Calculated properties

Crystal & System & Functional & Remark & Result \\
\hline
Ho-doped monoclinic HfO$_{2}$ (P21/c) with Ho on 12.5% of cation sites and charge-compensating vacancies on 3.12% of O sites & stress-free, one quasi-random Hf28Ho4O62 cell & HSE06 & - & mean static dielectric constant at fixed strain 16.8; lowest eigenvalue of the clamped static dielectric tensor 14.8; middle principal static relative permittivity at fixed strain 17.1; greatest principal value of the static relative permittivity tensor at zero strain change 18.6 \\
Hf$_{0.5}$Zr$_{0.5}$O$_{2}$ with the monoclinic P21/c structure and dual cation substitution by Al (3.12%) and P (3.12%) & stress-free, one quasi-random Hf15Zr15AlPO64 cell & HSE06 & - & mean static dielectric constant at fixed strain 18.4; lowest eigenvalue of the clamped static dielectric tensor 15.5; middle principal static relative permittivity at fixed strain 19.1; greatest principal value of the static relative permittivity tensor at zero strain change 20.7 \\
anatase-phase TiO$_{2}$ with 1 Ti replaced by V and 1 O replaced by N in a cell of 16 formula units & lowest arrangement found, stress-free, space group Pm, the ideal anatase cell's axes a ≤ b, single domain at 0 K and fixed strain & PBEsol & the same calculation in r2SCAN+rVV10 missed its lab check & average static permittivity ⟨ε$_{s}$⟩ 50.6; static dielectric tensor component ε$_{aa}$ 60.5; static ε$_{r}$ along b 61.2; ε$_{c}$(0) 30.1 \\
monoclinic (P21/c) HfO2 with La on 12.5% of the cation sites and compensating vacancies on 3.12% of the O sites, with the dopants filling adjacent cation planes in turn, normal to the polar phase's a axis & stress-free, Hf28La4O62 cell & HSE06 & - & mean static dielectric constant at fixed strain 19.0; lowest eigenvalue of the clamped static dielectric tensor 15.7; middle principal static relative permittivity at fixed strain 19.6; greatest principal value of the static relative permittivity tensor at zero strain change 21.9 \\
tetragonal (P42/nmc) ZrO2 with Mg on 6.25% of the cation sites and Nb on 12.5% of the cation sites & stress-free, one quasi-random Zr26Nb4Mg2O64 cell & HSE06 & the same calculation in r2SCAN+rVV10 missed its lab check; the tetragonal cell is distorted, and is tetragonal only on average & mean static dielectric constant at fixed strain 46.4; lowest eigenvalue of the clamped static dielectric tensor 18.3; middle principal static relative permittivity at fixed strain 48.4; greatest principal value of the static relative permittivity tensor at zero strain change 72.5 \\
perovskite BaZrO$_{3}$ with Ba partly replaced by 1 La and 1 K in 8 formula units & lowest arrangement found, stress-free, space group P-4m2, pseudocubic axes a ≤ b ≤ c, single domain at 0 K and fixed strain & LDA & the same calculation in r2SCAN+rVV10 missed its lab check & average static permittivity ⟨ε$_{s}$⟩ 44.2; static dielectric tensor component ε$_{aa}$ 44.3; static ε$_{r}$ along b 44.3; ε$_{c}$(0) 43.9 \\
ZrO$_{2}$ with the monoclinic P21/c structure and dual cation substitution by La (12.5%) and Mo (6.25%) & stress-free, one quasi-random Zr26La4Mo2O64 cell & HSE06 & the monoclinic phase is strongly distorted & mean static dielectric constant at fixed strain 28.0; lowest eigenvalue of the clamped static dielectric tensor 19.5; middle principal static relative permittivity at fixed strain 31.8; greatest principal value of the static relative permittivity tensor at zero strain change 32.8 \\
Mg/Nb co-substituted Pca2₁ HfO$_{2}$ (Mg on 3.12% of cation sites, Nb on 6.25% of cation sites) & stress-free, one quasi-random Hf29Nb2MgO64 cell & r²SCAN & - & mean static dielectric constant at fixed strain 22.7; κ along the long axis a (static, fixed strain) 20.0; clamped static relative permittivity along b 25.0; static dielectric tensor component ε$_{33}$ at fixed strain, with 3 along the polar axis c 23.2 \\